With WC, we obtain for PtIrPd2Ge2Si2 in Pm a density of states N(E) averaged over approximately EF ± 0.4 eV of 0.251 states/eV per atom. Calculations on a neutral interstitial boron atom in gold (27-site supercell) with WC (remark: doubtful) yield a density of states N(E) averaged over approximately EF ± 0.4 eV of 0.275 states/eV per atom. With LDA, we obtain for ordered W0.5Mo0.5Si2 in Cmmm, no. 65 a density of states N(E) averaged over approximately EF ± 0.4 eV of 0.122 states/eV per atom. Calculations on MoRuSi2 in Pmm2 with LAK yield a density of states N(E) averaged over approximately EF ± 0.4 eV of 0.358 states/eV per atom. Calculations on ordered SnS1.5Te0.5 in Pm, no. 6 with LDA yield a density of states N(E) averaged over approximately EF ± 0.4 eV of 0.187 states/eV per atom. Calculations on antimony replacing silicon (next to 1 C) in CSi6Sn in P-42m, no. 111 (1 out of 24) with LDA yield a density of states N(E) averaged over approximately EF ± 0.4 eV of 0.226 states/eV per atom. With PBE, we obtain for a neutral tantalum vacancy in TaNb2VC3 (tantalum niobium vanadium carbide) in R3m, no. 160 (28-site supercell) a density of states N(E) averaged over approximately EF ± 0.4 eV of 0.522 states/eV per atom. With r²SCAN, we obtain for Y2Pd2Pb intermetallic in P4/mbm, no. 127 a density of states N(E) averaged over approximately EF ± 0.4 eV of 0.496 states/eV per atom. With r²SCAN, we obtain for zinc replacing silicon in A15 trichromium silicide (dopant: Zn, 25%) a density of states N(E) averaged over approximately EF ± 0.4 eV of 0.644 states/eV per atom. With r²SCAN, we obtain for bismuth replacing tellurium (site 1 of 2) in SSe5Sn4Te2 in P3m1, no. 156 (dopant: Bi, 25%) a density of states N(E) averaged over approximately EF ± 0.4 eV of 0.280 states/eV per atom. With PBEsol, we obtain for CaCuP (calcium copper phosphide) in P63/mmc, no. 194 (remark: doubtful) a density of states N(E) averaged over approximately EF ± 0.4 eV of 0.133 states/eV per atom. With LDA, we obtain for FeCoPtNi in Pmmm a density of states N(E) averaged over approximately EF ± 0.4 eV of 0.917 states/eV per atom, a near-EF spin polarization of -35.57 % and a max. atomic spin moment ms of 2.854 μB. With PBE, we obtain for Ga4P2NAs in Pm a density of states N(E) averaged over approximately EF ± 0.4 eV of 0.028 states/eV per atom and an energy of mixing ΔE_mix (reference states: Ga4P3As and Ga4N3As, both in space group Pmm2) of 68.44 meV/atom. With PBE, we obtain for B2MgSi2 in P21/c, no. 14 a density of states N(E) averaged over approximately EF ± 0.4 eV of 0.245 states/eV per atom. Calculations on sulfur replacing nitrogen (site 1 of 6) in ScTiN2 (scandium titanium nitride) in P3m1, no. 156 (dopant: S, 5.56%) with PBEsol (remark: doubtful: the k-mesh, or the interpolation on it, may be too coarse) yield a density of states N(E) averaged over approximately EF ± 0.4 eV of 0.277 states/eV per atom. Calculations on ordered W0.5Mo0.5C in P-3m1, no. 164 with r²SCAN yield a density of states N(E) averaged over approximately EF ± 0.4 eV of 0.288 states/eV per atom.